Computed values

Task: estimate the LAK result for B2 TiRh (space group Pm-3m) (remark: not checked against measurements; the lattice has imaginary phonons at 295 K in one or more functionals).
Answer: Fermi surface area (both spin channels included) 56.4 Å⁻², ⟨v_F⟩ 4.25 ×10⁵ m/s and DOS at E_F 1.36 states/(eV atom)

Task: estimate the r2SCAN + spin-orbit coupling result for MoPt2 (space group Immm) (remark: not checked against measurements; the lattice has imaginary phonons at 295 K in one or more functionals).
Answer: Fermi surface area (both spin channels included) 34.1 Å⁻², ⟨v_F⟩ 5.88 ×10⁵ m/s and DOS at E_F 0.613 states/(eV atom)

Task: estimate the RPBE result for NiZnSb (space group F-43m) (remark: not checked against measurements).
Answer: Fermi surface area (both spin channels included) 29.3 Å⁻², ⟨v_F⟩ 8.32 ×10⁵ m/s and DOS at E_F 0.422 states/(eV atom)

Q: What does RPBE give for CrB-type niobium monoboride (space group Cmcm) (remark: not checked against measurements)?
A: The Fermi surface area (both spin channels included) is 21.2 Å⁻², the ⟨v_F⟩ is 6.53 ×10⁵ m/s and the DOS at E_F is 0.248 states/(eV atom).

Task: estimate the r2SCAN meta-GGA result for orthorhombic nickel monosilicide (space group Pnma) (remark: not checked against measurements).
Answer: Fermi surface area (both spin channels included) 24.4 Å⁻², ⟨v_F⟩ 7.55 ×10⁵ m/s and DOS at E_F 0.248 states/(eV atom)

Task: estimate the r2SCAN + spin-orbit coupling result for PdBi (space group P63/mmc) (remark: not checked against measurements).
Answer: Fermi surface area (both spin channels included) 24.5 Å⁻², ⟨v_F⟩ 9.04 ×10⁵ m/s and DOS at E_F 0.436 states/(eV atom)

Task: estimate the r2SCAN meta-GGA result for SrCu2Si2 (space group I4/mmm) (remark: not checked against measurements).
Answer: Fermi surface area (both spin channels included) 24.5 Å⁻², ⟨v_F⟩ 8.65 ×10⁵ m/s and DOS at E_F 0.308 states/(eV atom)

Task: estimate the LAK result for Ta2Be (space group I4/mcm) (remark: not checked against measurements).
Answer: Fermi surface area (both spin channels included) 23.4 Å⁻², ⟨v_F⟩ 4.53 ×10⁵ m/s and DOS at E_F 0.526 states/(eV atom)

Task: estimate the TASK result for Pd3In (space group Pm-3m) (remark: not checked against measurements).
Answer: Fermi surface area (both spin channels included) 29.8 Å⁻², ⟨v_F⟩ 6.60 ×10⁵ m/s and DOS at E_F 0.680 states/(eV atom)

Task: estimate the DFT (PBEsol) result for 4H-silver (remark: not checked against measurements).
Answer: Fermi surface area (both spin channels included) 36.0 Å⁻², ⟨v_F⟩ 14.0 ×10⁵ m/s and DOS at E_F 0.271 states/(eV atom)

Task: estimate the LAK result for half-Heusler MgCuSn (remark: not checked against measurements).
Answer: Fermi surface area (both spin channels included) 28.6 Å⁻², ⟨v_F⟩ 11.2 ×10⁵ m/s and DOS at E_F 0.323 states/(eV atom)

Task: estimate the HSE06 hybrid DFT result for hcp Ru (space group P63/mmc) (remark: not checked against measurements).
Answer: Fermi surface area (both spin channels included) 65.7 Å⁻², ⟨v_F⟩ 8.85 ×10⁵ m/s and DOS at E_F 0.649 states/(eV atom)